Computed values

Crystal  System  Theory  Remark  Result
titanium at the coincidence-lattice interface between the (111) face of Cu and the (110) face of Mo  1 solute per 1.11 nm², 10:8 surface unit cell match, twist angle 5.3°, Mo strain 0.3% and -1.7%  RPBE  the same calculation in r2SCAN missed its lab check; an idealized interface, with no sites tried inside the Mo; the conductor would break within itself first  change in ideal work of separation per segregant atom, Rice-Wang thermodynamic model, segregant on the Mo fracture surface (negative if embrittling) 0.72 eV
zinc segregated at the Ru(0001)∥N-terminated wz-AlN(000-1) coincidence interface  one solute atom per 0.76 nm², with AlN strained 0.5% and 0.5% to fit a 4:3 surface-cell match at 30° rotation  RPBE  the same calculation in r2SCAN missed its lab check; an idealized interface, with no sites tried inside the AlN  change in ideal work of separation per segregant atom, Rice-Wang thermodynamic model, segregant on the Ru fracture surface (negative if embrittling) -0.53 eV
Mo_Sc substitutional defect in the Σ11(113)[1-10] STGB of AuCu3-type Al<sub>3</sub>Sc  solute coverage of one atom per 1.11 nm²  RPBE  not checked against measurements  Δ(2γ_int) per solute atom in the Rice-Wang model, solute at its most stable site on either fracture surface (negative = embrittling) 0.17 eV
Ti substituting for Si at the coincidence interface of Si-terminated CoSi2(111) with Ru(0001)  one solute atom per 0.86 nm², matched at 7:13 surface cells, rotated by 5.2°, Ru strained by 2% and 2%  r2SCAN  this method missed its lab check; an idealized interface, with no sites tried inside the Ru; the conductor would break within itself first  Rice-Wang ΔW<sub>sep</sub> per solute, solute retained on the cleaved CoSi<sub>2</sub> surface (< 0 embrittling) 0.22 eV; ΔW<sub>sep</sub> (solute on the CoSi<sub>2</sub> fracture surface) 0.04 J/m²
C_i at the CoSi<sub>2</sub>(111)/Ti(0001) CSL interface (Si-terminated CoSi<sub>2</sub>)  1 solute per 0.86 nm², 7:12 surface unit cell match, twist angle 10.9°, Ti strain -2.2% and -2.2%  RPBE  the same calculation in r2SCAN missed its lab check; an idealized interface, with no sites tried inside the Ti; the partner has distorted; it's nearly two separate defects in one place; the fracture surfaces are metastable; the interface was relaxed in a higher electronic state; the conductor would break within itself first  Rice-Wang ΔW<sub>sep</sub> per solute, solute retained on the cleaved CoSi<sub>2</sub> surface (< 0 embrittling) 3.13 eV
Ar at the Σ5 (001) twist grain boundary in bcc Mo  one solute atom per 0.99 nm²  RPBE  only its sign in r2SCAN was checked against measurements  Δ(2γ_int) per solute atom in the Rice-Wang model, solute at its most stable site on either fracture surface (negative = embrittling) -6.95 eV
Co substituting for Al at the coincidence interface of RuAl(110) with Si-terminated 3C-SiC(111)  one solute atom per 1.64 nm², matched at 13:20 surface cells, rotated by 16.1°, SiC strained by 0.8% and -1.3%  PBEsol  the same calculation in r2SCAN missed its lab check; an idealized interface, with no sites tried inside the SiC; includes a transfer of charge that parted faces wouldn't have  Rice-Wang ΔW<sub>sep</sub> per solute, solute retained on the cleaved SiC surface (< 0 embrittling) 2.46 eV
Sb-for-Si substitution at the CSL interface of tetragonal MoSi<sub>2</sub>(110) and TiN(111) (N-terminated)  one solute atom per 0.71 nm², with TiN strained 0.9% and 0.6% to fit a 4:9 surface-cell match at 0.1° rotation  RPBE  the same calculation in r2SCAN missed its lab check; an idealized interface, with no sites tried inside the TiN; the fracture surfaces are metastable  Rice-Wang ΔW<sub>sep</sub> per solute, solute retained on the cleaved TiN surface (< 0 embrittling) 0.07 eV
C in place of Si at the coincidence-lattice heterointerface of C54 TiSi<sub>2</sub>(001) and N-terminated wurtzite AlN(000-1)  solute density one per 0.79 nm², 4:9 coincidence cell, 0.1° rotation, AlN strained by 2.5% and 1.9%, cell setting with a shortest and c longest  RPBE  the same calculation in r2SCAN missed its lab check; an idealized interface, with no sites tried inside the AlN; a lower, rearranged form isn't counted; the conductor would break within itself first; the fracture surfaces are metastable  Rice-Wang ΔW<sub>sep</sub> per solute, solute retained on the cleaved TiSi<sub>2</sub> surface (< 0 embrittling) -0.70 eV
indium at the coincidence-lattice interface of molybdenum (110) with the nitrogen-terminated (111) face of TiN  one solute atom per 0.98 nm², with TiN strained 0.2% and -2.7% to fit a 14:13 surface-cell match at 0.8° rotation  PBEsol  the same calculation in r2SCAN missed its lab check; an idealized interface, with no sites tried inside the TiN; the fracture surfaces are metastable  change in ideal work of separation per segregant atom, Rice-Wang thermodynamic model, segregant on the Mo fracture surface (negative if embrittling) -2.19 eV
Ru substitution for Mo at the (114)[1-10] symmetric tilt GB in C11b-type MoSi<sub>2</sub>  solute coverage of one atom per 0.81 nm²  PBEsol  not checked against measurements; the fracture surfaces are metastable  Δ(2γ_int) per solute atom in the Rice-Wang model, solute at its most stable site on either fracture surface (negative = embrittling) -0.66 eV
Cr at the coincidence interface of Ru(0001) with Ta-terminated WC-type TaN(0001)  one solute atom per 1.01 nm², matched at 16:13 surface cells, rotated by 13.9°, TaN strained by 2.2% and 2.2%  PBEsol  the same calculation in r2SCAN missed its lab check; an idealized interface, with no sites tried inside the TaN; the conductor would break within itself first  Rice-Wang ΔW<sub>sep</sub> per solute, solute retained on the cleaved TaN surface (< 0 embrittling) 1.16 eV
substitutional Si on the Al sublattice at the NiAl(110)/N-terminated wurtzite AlN(000-1) coincidence interface  one solute atom per 0.93 nm², with AlN strained 3.7% and -2.7% to fit a 8:11 surface-cell match at 12.4° rotation  PBEsol  the same calculation in r2SCAN missed its lab check; an idealized interface, with no sites tried inside the AlN; the conductor would break within itself first  Rice-Wang ΔW<sub>sep</sub> per solute, solute retained on the cleaved NiAl surface (< 0 embrittling) -0.07 eV
interfacial Ru in the Rh(111)/Si<sub>3</sub>N<sub>4</sub>(0001) coincidence interface (beta polymorph of Si<sub>3</sub>N<sub>4</sub>)  one solute atom per 1.56 nm², with Si<sub>3</sub>N<sub>4</sub> strained 2% and 2% to fit a 25:3 surface-cell match at 30° rotation  RPBE  the same calculation in r2SCAN missed its lab check; an idealized interface, with no sites tried inside the Si3N4; the fracture surfaces are metastable; includes a transfer of charge that parted faces wouldn't have  Rice-Wang ΔW<sub>sep</sub> per solute, solute retained on the cleaved Si<sub>3</sub>N<sub>4</sub> surface (< 0 embrittling) 1.75 eV
Mg-doped (20-21)[1-210] symmetric tilt GB in hcp Ru  solute coverage of one atom per 0.72 nm²  PBEsol  only its sign in r2SCAN was checked against measurements  Rice-Wang embrittlement energy per solute atom, signed negative for embrittlers and positive for cohesion enhancers, solute not redistributed after cleavage -1.08 eV
B interstitial at the tetragonal-MoSi<sub>2</sub>(110)/Ti(0001) CSL interface  1 solute per 0.71 nm², 4:9 surface unit cell match, twist angle 0.1°, Ti strain 2.8% and 2.5%  PBEsol  the same calculation in r2SCAN missed its lab check; an idealized interface, with no sites tried inside the Ti; a lower, rearranged form isn't counted; the conductor would break within itself first  Rice-Wang ΔW<sub>sep</sub> per solute, solute retained on the cleaved MoSi<sub>2</sub> surface (< 0 embrittling) 0.85 eV
substitutional Ru_Al at the coincidence boundary between NiAl (110) and bcc Ta (110)  1 solute per 0.70 nm², 2:3 surface unit cell match, twist angle 0°, Ta strain 0.1% and 0.1%  RPBE  the same calculation in r2SCAN missed its lab check; an idealized interface, with no sites tried inside the Ta; the conductor would break within itself first  change in ideal work of separation per segregant atom, Rice-Wang thermodynamic model, segregant on the Ta fracture surface (negative if embrittling) 0.98 eV
Mg substituting for Ru at the RuAl(110)/Ti-terminated TiN(111) coincidence interface  one solute atom per 1.64 nm², with TiN strained 1.7% and -1.2% to fit a 13:21 surface-cell match at 11.3° rotation  r2SCAN  this method missed its lab check; an idealized interface, with no sites tried inside the TiN; the conductor would break within itself first  Rice-Wang ΔW<sub>sep</sub> per solute, solute retained on the cleaved RuAl surface (< 0 embrittling) -1.52 eV; ΔW<sub>sep</sub> (solute on the RuAl fracture surface) -0.15 J/m²
Ta occupying an interfacial Si site in the coincidence-matched Si-terminated CoSi<sub>2</sub>(111)/β-Si<sub>3</sub>N<sub>4</sub>(0001) heterostructure  one solute atom per 0.49 nm², with Si<sub>3</sub>N<sub>4</sub> strained -1.2% and -1.2% to fit a 4:1 surface-cell match at 0° rotation  PBEsol  the same calculation in r2SCAN missed its lab check; an idealized interface, with no sites tried inside the Si3N4; depends on the coverage, as the cell is narrow; the fracture surfaces are metastable; holds only for this coverage, as the guest rebuilds the face; includes a transfer of charge that parted faces wouldn't have  Rice-Wang ΔW<sub>sep</sub> per solute, solute retained on the cleaved Si<sub>3</sub>N<sub>4</sub> surface (< 0 embrittling) 0.85 eV
ruthenium substituted on a Ti site at the CSL interface between C54-type TiSi<sub>2</sub>(001) and bcc Ta(110)  1 solute atom per 1.18 nm², 6:15 surface cell match, 10.7° rotation, Ta strained by 1.6% and 0.2%, a < b < c setting  r2SCAN  this method missed its lab check; an idealized interface, with no sites tried inside the Ta; the conductor would break within itself first  change in ideal work of separation per segregant atom, Rice-Wang thermodynamic model, segregant on the Ta fracture surface (negative if embrittling) 1.61 eV; change in work of separation per unit area (solute on the Ta fracture surface) 0.22 J/m²
Cl substituting for Si at the metastable form of the coincidence interface of C54 TiSi2(001) with N-terminated TiN(111)  one solute atom per 1.38 nm², matched at 7:19 surface cells, rotated by 4.2°, TiN strained by -3.1% and -3.6%, with a the shortest axis and c the longest  r2SCAN  this method missed its lab check; an idealized interface, with no sites tried inside the TiN; the clean interface may be only metastable; the fracture surfaces are metastable; the host has moments that may be an artifact; the conductor would break within itself first  Rice-Wang ΔW<sub>sep</sub> per solute, solute retained on the cleaved TiSi<sub>2</sub> surface (< 0 embrittling) -3.12 eV; ΔW<sub>sep</sub> (solute on the TiSi<sub>2</sub> fracture surface) -0.36 J/m²
fcc Cu Σ27(115)[1-10] symmetric tilt grain boundary with a solute Zr atom  solute coverage of one atom per 1.00 nm²  PBEsol  only its sign in r2SCAN was checked against measurements  Δ(2γ_int) per solute atom in the Rice-Wang model, solute at its most stable site on either fracture surface (negative = embrittling) 0.33 eV
Ta substituting for Al at the Σ3 (111)[1-10] symmetric tilt grain boundary in NiAl with the CsCl structure  solute coverage of one atom per 0.57 nm²  RPBE  not checked against measurements; the fracture surfaces are metastable  Δ(2γ_int) per solute atom in the Rice-Wang model, solute at its most stable site on either fracture surface (negative = embrittling) 0.06 eV
Al at the coincidence interface of Ru(0001) with TiN(001)  one solute atom per 1.01 nm², matched at 16:11 surface cells, rotated by 4.3°, TiN strained by 3.1% and -0.2%  RPBE  the same calculation in r2SCAN missed its lab check; an idealized interface, with no sites tried inside the TiN  Rice-Wang ΔW<sub>sep</sub> per solute, solute retained on the cleaved TiN surface (< 0 embrittling) 2.24 eV